Within ωB97M-V/SMD//B3LYP-D4 with no outer waters, the neutral complex [Ce(C10H13N2O8)(H2O)2] in water (distorted dodecahedral, doublet, ligand bound by 2 amine N and 4 carboxyl O, protonated at carboxyl O; ligand, in any protonation state: ethylenediaminetetraacetate) is found to have a minimum Wiberg bond order between Ce and a carboxyl O of the ligand of 0.26, a highest WBI among the bonds from Ce to the ligand's carboxyl O atoms of 0.46, a minimum ligand amine N–Ce bond order (Wiberg) of 0.24, a max. Wiberg bond order Ce···N (ligand amine) of 0.27 and a Wiberg bond order between Ce and coordinated water of 0.27.